compound  system  method  remark  energy of the transition state relative to the gas-phase reactant [eV]
elementary step CH₃OH* → CH₃O* + H* on Cl-covered Mo(110) with 5.3 preadsorbed Cl atoms per nm²  surface cell area 1.12 nm²  RPBE//rev-vdW-DF2  the layer rearranges into a higher form than its reference, and a lower one may exist; any barrier to entering the layer is left out  0.72